formula, symmetry, case, method, remark, density of states within about 0.4 eV of the Fermi level [states/eV per atom]
HfWTi2O8, "P-4m2, tetragonal", "substitutional nitrogen impurity at the oxygen site (next to 1 Ti and 2 W), 6.25% N", TM, "doubtful: the cells may differ in a second way, such as a distortion that only some of them made, so their differences needn't come from the stated change", 0.236
MgNi2O4, "C2/m, monoclinic", -, PBEsol, "doubtful: the average over energy may be far from the value at the Fermi level itself, and can even change the other way", 0.429